## SnZr4Hf3 (Pmm2, orthorhombic), +3% [001] uniaxial strain
PBE results
D(E) averaged from about 0.2 eV below to about 0.2 eV above E_F: 0.988 states/eV per atom
strain energy: 6.872 meV atom⁻¹
uniaxial tensile stress (negative in compression): 3.113 GPa

## Co3Ru3MoTi (P4mm, tetragonal)
WC results
D(E) averaged from about 0.2 eV below to about 0.2 eV above E_F: 1.168 states/eV per atom

## W3Mn3Pt2 (P-6m2)
PBE results
D(E) averaged from about 0.2 eV below to about 0.2 eV above E_F: 0.941 states/eV per atom

## Se (C2/m), at 3 GPa
r²SCAN results
remark: doubtful
D(E) averaged from about 0.2 eV below to about 0.2 eV above E_F: 0.106 states/eV per atom

## Si4C3Ge (Pm), +2% biaxial strain in the (001) plane
RPBE results
D(E) averaged from about 0.2 eV below to about 0.2 eV above E_F: 0.117 states/eV per atom

## CuPt2Co5 (P3m1, trigonal), (0001)-plane biaxial strain: +1.5%, cell clamped out of plane
PBE results
D(E) averaged from about 0.2 eV below to about 0.2 eV above E_F: 0.915 states/eV per atom
spin polarisation in the vicinity of the Fermi level: -63.50 %
maximum spin magnetic moment on a single atom: 1.891 Bohr magnetons

## ordered Hf0.5Zr0.5N (P4/mmm, tetragonal)
SCAN results
D(E) averaged from about 0.2 eV below to about 0.2 eV above E_F: 0.302 states/eV per atom
mean magnitude of the group velocity on the Fermi surface: 10.44 10⁵ m/s

## Au6CTe (P-6m2, hexagonal)
PBE results
D(E) averaged from about 0.2 eV below to about 0.2 eV above E_F: 0.396 states/eV per atom